Simulation summary

* Cu on the Si site at the coincidence interface between B20 CoSi(001) and Ti-terminated TiN(111), most stable site, one solute atom per 1.15 nm², matched at 6:15 surface cells, rotated by 0°, TiN strained by 1.5% and -2.4%: DFT (r2SCAN) (remark: an idealized interface, with no sites tried inside the TiN; r2SCAN probably overstates its magnetism; the host has moments that may be an artifact; the interface was relaxed in a higher electronic state) smallest Cu-Si spacing around the Cu solute 2.40 Å, smallest Cu-Co spacing around the Cu solute 2.40 Å, smallest Cu-Ti spacing around the Cu solute 2.69 Å, net atomic charge of the Cu solute (Bader) -0.25 e, atomic magnetic moment of the Cu solute, Hirshfeld partitioning 0.00 μB, Cu solute Voronoi volume 13.1 Å3
* interstitial H atom near the interface of a SiO2 layer on Ge(001), 5.6 Å into the amorphous SiO2 from interface 2, bonded to 1 O at charge +1, bonded to 1 Si at charge -1: hybrid DFT (HSE06) (remark: one site in one model) total spin moment in charge state -1 0.00 μB, length of the shortest bond formed by the H atom, with Si, charge state -1 1.464 Å, IAO charge of the H atom, charge state -1 -0.19 e
* metathesis reaction TaHF4 + BH3 → TaH2F3 + BH2F in the gas phase: CCSD(T)//ωB97X-D3(BJ) (remark: not checked against measurements) Δ_rH(298 K) 40.3 kJ/mol
* N_O with added H near the a-SiO2/a-InGaZnO4 interface, 6.5 Å into the amorphous InGaZnO4 from interface 1: DFT (r2SCAN) (remark: one site in one model; not checked against measurements) binding energy E_b referenced to an isolated H atom, positive for a bound state, with the defect charge unchanged at 0 4.35 eV, energy gain on capture of a free H atom (positive if bound), Fermi level at the a-InGaZnO4 conduction band minimum 3.76 eV
* MgO (Fm-3m), Ga on Mg's site next to Sc on Mg's site, charge -1, spin 1/2, about C2v symmetry, nucleus: O with 5 Mg at 1.96 to 2.15 Å, 3.64 Å from the atom with the most spin, mean of 2 alike: hybrid DFT (HSE06) ¹⁷O HFC principal value A_ii (lowest in magnitude) -18.5 MHz, principal component of A(¹⁷O) with the second-largest magnitude -19.3 MHz, ¹⁷O principal hyperfine coupling constant (largest in magnitude) -27.2 MHz, core spin-polarisation contribution to A_iso(¹⁷O) 1.46 MHz
* Ir (No. 225), randomly distributed Br_Ir substitutional defects, 5.8 per 100 lattice sites: DFT (PBEsol) electronic density of states at the Fermi energy, N(E_F) 0.93 states/(eV atom)
* TiSi2 (titanium silicide) (No. 70), randomly distributed F_Si substitutional defects, 2.9 per 100 lattice sites, or 4% of the Si sites: DFT (PBEsol) typical nearest-neighbour F–F separation 4.77 Å, typical interatomic distance from fluorine to the closest titanium atom 2.15 Å, typical interatomic distance from fluorine to the closest silicon atom 2.65 Å, typical nearest-neighbour Ti–Ti separation 3.14 Å, typical interatomic distance from titanium to the closest silicon atom 2.53 Å, typical nearest-neighbour Si–Si separation 2.50 Å
* Zr substituting for Al at the Σ5 (310)[001] symmetric tilt grain boundary in θ-CuAl2, one solute atom per 0.91 nm²: RPBE (remark: not checked against measurements) energy change on moving the solute from a substitutional site in bulk CuAl2 to the most stable segregation site -0.50 eV
* silanol-terminated SiO2 (α-cristobalite, (101) face) with 4.9 single ≡Si–OH sites per nm², N atom (in C4H13MoN2O; bonded to 2 C and Mo; one of 2 alike) of the adsorbed product of the step O-Mo(NMe2)3* + H2O → O-Mo(NMe2)2(OH)* + HNMe2 (earlier: Mo(NMe2)4 binds at O-H and loses NMe2 as HNMe2), coverage 0.61 per nm²: r2SCAN+rVV10 (remark: not fully relaxed in its magnetic state; the product may have lower forms) N-C bond distance 1.46 Å, N-Mo bond distance 1.91 Å, vertical offset Δz from the highest non-H atom of the pre-adsorption surface 2.4 Å
* the gas-phase dissociation SiCl2(thf) → SiCl(thf) + Cl, thf: tetrahydrofuran: CCSD(T)//ωB97X-D3(BJ) (remark: not checked against measurements) dissociation energy at 0 K 4.43 eV
* RhAl (Pm-3m), Os migration by the vacancy mechanism, on Rh's site, paired with a vacancy of Rh: RPBE on r2SCAN geometries (remark: not checked against measurements) binding energy of the solute–vacancy pair (positive values mean binding) -0.06 eV
* zircon (ZrSiO4), defect pair of a La-for-Zr substitution and an Y-for-Zr substitution, charge 0, spin 1, about C1 symmetry, nucleus: Zr with 8 O at 2.05 to 2.30 Å, 2.12 Å from the atom with the most spin: hybrid DFT (HSE06) (remark: the defect's images may have set the spin's place; the isotropic part is numerically unsure by about 3 MHz; the isotropic part lacks core polarization) a_iso(⁹¹Zr) 5.39 MHz